Computed values

## LiF (100) surface, ligand transfer F* + AlCl(CH3)2 → Cl* + AlF(CH3)2, which hands Cl to a top Li atom (originally bonded to 5 F), 1.18 nm² cell
rev-vdW-DF2//r²SCAN+rVV10 results
remark: not checked against measurements
adsorption energy before reaction (negative if bound): -1.19 eV
reaction energy (from the separated reactants to the separated products): 0.12 eV